Crystal	System	Functional	Remark	Fraction of the conduction band edge state on carbon [%]	Minority-minus-majority spin splitting of the conduction band minimum (CBM) [eV]
InAlP2 (P-4m2) with C on 6.25% of the Al sites (6.8×10²⁰ cm⁻³)	ordered alloy, periodic array of neutral dopants, at the undoped r2SCAN lattice, site symmetry m, no spin-orbit coupling	r2SCAN	not checked against measurements; another form is close in energy, and other methods may prefer it	2.2	0.024
cubic BN (F-43m) with C on 1.56% of the B sites (1.3×10²¹ cm⁻³)	periodic array of neutral dopants, at the undoped r2SCAN lattice, site symmetry 3m, no spin-orbit coupling	r2SCAN	not checked against measurements	4.8	-0.143